compound  system  method  Ge–O Wiberg bond order to the ligand's alcohol group  Ge–ligand Wiberg bond order (carboxyl O donor)  minimum germanium–hydroxide Wiberg bond index  maximum Ge–OH Wiberg bond index
[Ge(C4H4O5)(OH)3]- (solvent: water)  trigonal bipyramidal, singlet, ligand bound by 1 alcohol O and 1 carboxyl O, protonated at carboxyl O; ligand, in any protonation state: L-malate  ωB97M-V/SMD//B3LYP-D4 with no outer waters  0.62  0.42  0.65  0.72